First-principles data

Formula & Space group & System & Theory & Remark & Hole effective mass (harmonic mean over directions) [m_0] \\
\hline
Bi2S3 & - & sheet, +1% biaxial strain in its plane & SCAN & - & 1.492 \\
SnSiO4 & P2 & -1% uniaxial strain along [010] & PBEsol & doubtful & 5.682 \\
yttrium aluminum oxide YAlO$_3$ & R32 & under uniaxial strain of +2.4% in the [1-100] direction & PBE & doubtful & 1.705 \\
MoSe$_2$Te$_2$W & P3m1 & +2.25% (0001) biaxial strain, out-of-plane dimension fixed & r2SCAN & - & 0.857 \\
ordered In$_{0.75}$Ga$_{0.25}$P & P-43m & -3% isotropic strain within the (001) plane & PW91 & - & 0.168 \\
Al$_3$As$_2$GaSb$_2$ & Cmm2 & +3.6% (001) biaxial strain, out-of-plane dimension fixed & PBE & - & 0.084 \\
sodium manganese arsenide NaMnAs & P4/nmm & +2.4% isotropic strain within the (110) plane & PBE & doubtful: the gap is so narrow that the bands may be inverted & 0.357 \\
zinc platinum oxide ZnPtO$_3$ & Cmcm & P = 2 GPa & r2SCAN & doubtful & 1.430 \\